formula	symmetry	functional	ρ_calc [g/cc]	mean nearest-neighbor separation [Å]	unit-cell parameter a [Å]	length of lattice vector c [Å]	average distance from the Te site to its 4 nearest neighbors [Å]
ordered Hg₀.₆Zn₀.₄Te	R3m	GGA-PBEsol	7.151	2.717	4.477	55.00	2.747